DFT results

crystal & case & theory & remark & result \\
\hline
O interstitial in 2:1:3 (In:Ga:Zn) amorphous In-Ga-Zn oxide & charge -2, as an oxide ion, with O bonded to Zn at 1.90 Å, Ga at 1.91 Å, Zn at 1.95 Å, Zn at 2.09 Å & r2SCAN meta-GGA & a learned potential made the glass & highest harmonic LVM wavenumber of the defect in a rigid host 561 cm^-1; net atomic charge of that O from Bader analysis -1.31 e \\
F interstitial in 1:4:1 (In:Ga:Zn) amorphous In-Ga-Zn oxide & charge -1 cell, F ion (fluoride) at 1.94 Å and 2.19 Å from Ga and 2.22 Å from In & r2SCAN meta-GGA & a learned potential made the glass & highest harmonic LVM wavenumber of the defect in a rigid host 432 cm^-1; net atomic charge of that F from Bader analysis -0.81 e \\
N_O in amorphous Ga-Zn oxide (Ga:Zn = 2:1) & charge -1, as a nitride ion, with N bonded to Ga at 1.83 Å, Zn at 1.89 Å, Ga at 1.90 Å & r2SCAN meta-GGA & a learned potential made the glass & highest harmonic LVM wavenumber of the defect in a rigid host 792 cm^-1; net atomic charge of that N from Bader analysis -1.57 e \\
interstitial F in amorphous In2O3 & charge -1, as a fluoride ion, with F bonded to In at 2.30 Å, In at 2.33 Å, In at 2.35 Å & r2SCAN meta-GGA & a learned potential made the glass & highest harmonic LVM wavenumber of the defect in a rigid host 305 cm^-1; net atomic charge of that F from Bader analysis -0.82 e \\
F on O's site in amorphous In-Ga-Zn oxide (In:Ga:Zn = 10:1:1) & charge -1, as a fluoride ion, with two electrons trapped near it, with F bonded to In at 2.25 Å, In at 2.37 Å & r2SCAN meta-GGA & a learned potential made the glass; in a larger cell the conduction band may take its electrons; the ion has left its site, so it's more like an interstitial near a neutral vacancy & highest harmonic LVM wavenumber of the defect in a rigid host 285 cm^-1; net atomic charge of that F from Bader analysis -0.83 e \\
Cl interstitial in 3:2:1 (In:Ga:Zn) amorphous In-Ga-Zn oxide & charge -1, as a chloride ion, with Cl bonded to In at 2.60 Å, In at 2.85 Å & r2SCAN meta-GGA & a learned potential made the glass & highest harmonic LVM wavenumber of the defect in a rigid host 240 cm^-1; net atomic charge of that Cl from Bader analysis -0.68 e \\
interstitial molecular O$_2$ in amorphous In-Ga-Zn-O with In:Ga:Zn of 5:1:3 & charge 0, as a triplet O2 molecule, with O bonded to Zn at 2.18 Å, Zn at 2.28 Å, and O bonded to In at 2.60 Å & r2SCAN meta-GGA & a learned potential made the glass & highest harmonic LVM wavenumber of the defect in a rigid host 1285 cm^-1; average Bader charge of those O atoms -0.19 e \\
Cl_O in amorphous In-Zn oxide (In:Zn = 1:1) & charge +1, as a chloride ion, with Cl bonded to In at 2.54 Å, In at 2.56 Å, In at 2.72 Å & r2SCAN meta-GGA & a learned potential made the glass & highest harmonic LVM wavenumber of the defect in a rigid host 302 cm^-1; net atomic charge of that Cl from Bader analysis -0.65 e \\